{"formula": "Fe3Au", "sg": "#123", "case": "(110) surface plane", "xc": "r²SCAN", "work function [eV]": 4.60}
{"formula": "MnGaAl", "sg": "#129", "case": "(001) surface plane", "xc": "r²SCAN", "work function [eV]": 4.32}
{"formula": "Zr2Fe3Si", "sg": "#194", "case": "(10-10) surface plane", "xc": "r²SCAN", "work function [eV]": 3.87}
{"formula": "Au5Tl", "sg": "#191", "case": "(11-21) surface plane", "xc": "r²SCAN", "work function [eV]": 4.49}
{"formula": "Ni3Sn4", "sg": "#12", "case": "(112) surface plane, spin-unpolarized", "xc": "GGA-PBEsol", "work function [eV]": 4.43}
{"formula": "Zr3NiO", "sg": "Cmcm", "case": "(010) surface, no spin", "xc": "r²SCAN", "work function [eV]": 3.53}
{"formula": "NbAs2", "sg": "#12", "case": "(10-1) surface plane", "xc": "r²SCAN", "work function [eV]": 5.11}
{"formula": "BaRh3Sn2", "sg": "P6/mmm", "case": "(21-31) surface", "xc": "r²SCAN", "work function [eV]": 3.46}
{"formula": "W2Mn3Si", "sg": "#194", "case": "(11-22) surface plane", "xc": "r²SCAN", "work function [eV]": 4.00}
{"formula": "Ti4C3N", "sg": "#166", "case": "(01-18) surface plane", "xc": "r²SCAN", "work function [eV]": 3.88}
{"formula": "Sr4Mo3O10", "sg": "#139", "case": "(001) surface plane", "xc": "r²SCAN", "work function [eV]": 1.65}
{"formula": "IrAg8", "sg": "#139", "case": "(301) surface plane", "xc": "r²SCAN", "work function [eV]": 4.58}